Calculated properties

formula	system	method	remark	ΔE$_{B}$(O 1s, initial state) with respect to the pristine-film O average [eV]	initial-state chemical shift of the O 1s XPS binding energy from the same atom's defect-free value [eV]
reduced-density amorphous InGaZnO$_{4}$ (ρ = 5.24 g cm⁻³)	O atom (bonded to 1 In and 2 Ga; to 1 In, 2 Ga and 1 Zn without the defect; 3.97 Å from the defect) at an O vacancy holding one H (charge +1; as H on metal; the missing O was bonded to 2 In and 2 Zn; nearest metals In at 2.0 Å, Zn at 2.2 Å, In at 2.2 Å, Zn at 2.3 Å and Ga at 3.4 Å)	r2SCAN meta-GGA	not checked against measurements; a learned potential made the glass; without the cell's charged background, about 0.2 eV higher per unit of positive charge; with the core hole its sign may differ	0.29	-0.01